Simulation summary

Formula  Symmetry  Case  Functional  Remark  Surface energy [J/m²]
Bi1 Ca1 (1 1 0) surface  P4/mmm, No. 123  13.1 Å thin film  LDA  doubtful: it includes the strain energy of another functional's geometry  0.6
Mg1 Se3 Zn2 (1 0 0) surface  I-4m2, No. 119  10.1 Å thin film  r2SCAN  -  0.5